Computed values

* Au6ZrMg (#12), Ti_Zr center, 1 in 4: HSE06 density of states within about 0.4 eV of the Fermi energy 0.299 states/eV per atom
* Al8TaTi3 (#38), neutral V_Ti center (site 1 of 3), 36-atom cell: SCAN density of states within about 0.4 eV of the Fermi energy 0.415 states/eV per atom
* Ruddlesden–Popper SRO327 (#68), Bi_Ru center, 1 in 8: PBEsol density of states within about 0.4 eV of the Fermi energy 0.394 states/eV per atom, spin polarisation of the electronic states near the Fermi level -21.24 %, total spin magnetic moment of the cell 12.35 μB, largest local magnetic moment (spin contribution) 1.123 μB
* WC-type tantalum(III) nitride, H_N center, 5.56% H: AM05 density of states within about 0.4 eV of the Fermi energy 0.227 states/eV per atom
* ordered Mg0.5Zn1.5La (#123): r2SCAN+D3(BJ) density of states within about 0.4 eV of the Fermi energy 0.695 states/eV per atom
* AlMoV6 (#38), Ni_Al center, 1 in 4: r2SCAN+rVV10 density of states within about 0.4 eV of the Fermi energy 1.070 states/eV per atom
* Ti3CrC3N (#8), neutral V_C center (site 1 of 3), 32-atom cell: r2SCAN density of states within about 0.4 eV of the Fermi energy 0.252 states/eV per atom, spin polarisation of the electronic states near the Fermi level -0.64 %, total spin magnetic moment of the cell 0.124 μB, largest local magnetic moment (spin contribution) 2.303 μB
* InYb3C (#221), Mg_In center, 1 in 8: PBEsol (remark: doubtful) density of states within about 0.4 eV of the Fermi energy 5.237 states/eV per atom
* pentaniobium trisilicide (#69), In_Si center (site 3 of 3), 1 in 12: PBEsol density of states within about 0.4 eV of the Fermi energy 0.409 states/eV per atom
* Ti7Al (Fm-3m), neutral Ti vacancy (next to 12 Ti), 32-atom cell: BEEF-vdW density of states within about 0.4 eV of the Fermi energy 1.486 states/eV per atom
* Rh4SmLaSi4 (#65): HSE06 density of states within about 0.4 eV of the Fermi energy 0.384 states/eV per atom, spin polarisation of the electronic states near the Fermi level 17.51 %
* L12 Ni3Pt, Si_Ni center, 1 in 24: PBEsol density of states within about 0.4 eV of the Fermi energy 1.481 states/eV per atom, spin polarisation of the electronic states near the Fermi level -44.96 %, largest local magnetic moment (spin contribution) 0.661 μB